DFT results

2H-MoTe2 (space group P63/mmc) doped with 1.6×10²¹ cm⁻³ vanadium occupying 12.5% of the molybdenum sites, bulk layered host at its undoped r2SCAN+rVV10 lattice constants, regularly spaced neutral dopants, without spin-orbit effects by r2SCAN on r2SCAN+rVV10 geometries (remark: not checked against measurements) => V d-band center (majority spin, in the conduction band) relative to the valence band maximum 1.06 eV, majority-spin conduction-band V d level, bottom relative to E_VBM 0.64 eV, maximum energy of the majority-spin V d-like conduction-band resonance above E_VBM 2.03 eV, percent occupancy of the majority-spin V d resonant level in the conduction band 0.0 %, localisation on the V atom of the majority-spin V d band in the conduction band 36 %
crystalline InGaZnO4 (R3m) at a substitutional V doping level of 1.4×10²¹/cm³ (Ga-site fraction 11.1%), crystalline, separate Ga and Zn layers, periodic dopants (q = 0, site sym. m), undoped r2SCAN cell, w/o SOC by LAK on r2SCAN geometries (remark: not checked against measurements; another form is close in energy, and other methods may prefer it) => V d-band center (majority spin, in the conduction band) relative to the valence band maximum 3.55 eV, majority-spin conduction-band V d level, bottom relative to E_VBM 3.36 eV, maximum energy of the majority-spin V d-like conduction-band resonance above E_VBM 3.62 eV, percent occupancy of the majority-spin V d resonant level in the conduction band 0.0 %, localisation on the V atom of the majority-spin V d band in the conduction band 77 %